Calculated properties

1. ordered PdTe0.5Se1.5, two-dimensional crystal: HSE06 (remark: doubtful: the step to a band edge, which was taken from another method's bands, may not hold here) theoretical band gap 1.97 eV
2. C (carbon), Si_C defect in a sheet, 1 in 32: PBEsol lattice constant a 2.481 Å, height between the outermost atoms 1.242 Å, mean distance from the doped site to its 3 nearest neighbours 1.755 Å, change in area per atom 1.592 %
3. (100)-oriented alpha-LiSiNO surface, 10.4 Å film: PET-OMat-S+D3(BJ) (machine-learned potential) surface energy 1.97 J/m²
4. orthorhombic ScZnInO4 in Imma, Mn_Sc defect, 1 in 4: PBE0 (remark: doubtful) theoretical widest gap near the Fermi level 2.849 eV
5. cristobalite-like boron orthophosphate, Vac_P[0] defect, 48-atom cell: PBE0@PBE theoretical widest gap near the Fermi level 5.120 eV, theoretical gap between filled and empty levels 2.262 eV, net spin moment of the cell 5 μB, largest spin moment on one atom 0.693 μB
6. (11-20)-oriented trigonal Co2Pd surface in P-3m1, 5.1 Å film: PET-OMat-S (machine-learned potential) surface energy 1.87 J/m²
7. BaSrO2 in P4/mmm, (110) surface, 5.4 Å film: PBE electron affinity 1.22 eV
8. hexagonal ordered Sn0.5Si0.5C in P-6m2: HSE06 theoretical band gap 1.22 eV
9. cubic Au (gold) in Fm-3m, (111)-oriented surface, 11.7 Å film: LDA mean distance to the nearest neighbour 2.860 Å, distance between the film's outermost nuclei 9.360 Å, shortest distance between two atoms 2.856 Å
10. orthorhombic ordered Hf0.25Zr0.75C in Cmmm, Mo_Hf defect, under -2.4% of biaxial strain in the (110) plane, 1 in 4: PET-OMat-S (machine-learned potential) substitution energy 1.79 eV
11. rhombohedral ordered Si0.5Sn0.5 in R3m, Vac_Sn[0] defect (next to 1 Si and 3 Sn), 32-atom cell, Si-rich: PBE formation energy 1.17 eV
12. ilmenite-type zinc tin trioxide in R-3: PBE volume 11.9 Å³ per atom
13. tetragonal Au2WS4 in P-42m, two-dimensional crystal, 2 layers: PBE+D3(BJ) ionization potential 5.06 eV
14. cubic ordered InSb0.75As0.25 in P-43m, Vac_As[0] defect, 32-atom cell, from the pure elements: PBEsol (remark: doubtful) formation energy 2.54 eV
15. GeO2 in I41/amd: HSE06@PBE theoretical band gap 4.17 eV [measured: GeO2 (rutile, P42/mnm): band gap 4.6 eV]
16. monoclinic Mg2Sn3Ge3O8 in Pm: HSE06@PBE theoretical band gap 1.38 eV
17. Janus SnSSe: PBE+D3 mean electron effective mass 0.35 electron masses
18. orthorhombic CaYPS in Pmmm, Vac_Ca[0] defect, under -1.6% of biaxial strain in the (100) plane (on the ordered crystal's own axes), 32-atom cell, from the pure elements: PBEsol formation energy 5.71 eV
19. orthorhombic ordered CuCl0.5I0.5 in Pmc21: PBE formation energy -0.30 eV per atom
20. orthorhombic ordered Mg0.8Zn0.2O in Immm: PBEsol volume 9.4 Å³ per atom
21. hexagonal ordered W0.5Mo0.5Te2 in P-6m2, H_i[0] defect, 24-atom cell, from the pure elements: rev-vdW-DF2 formation energy 0.58 eV
22. (100)-oriented ferroelectric orthorhombic hafnium dioxide surface, 5.2 Å film: r²SCAN ionization potential 7.73 eV
23. orthorhombic SnGeSSe in Pmc21: LDA mean electron effective mass 0.30 electron masses
24. Ga2AlPAs2 in P3m1, (11-20) surface, 4.0 Å film: PBEsol surface energy 0.63 J/m²